First-principles data

Calculations on zinc grain boundary diffusion in fcc aluminum at the Σ9 (221)[1-10] symmetric tilt GB with PBEsol (remark: the same calculation in r2SCAN missed its lab check) yield a substitutional zinc energy relative to the most stable zinc state there of 0.00 eV, a ΔE(Zn_Al–V_Al) vs. the lowest-energy Zn configuration there of 0.42 eV and a relative energy of the Zn interstitial or interstitialcy, referenced to the most stable Zn state there of 0.25 eV.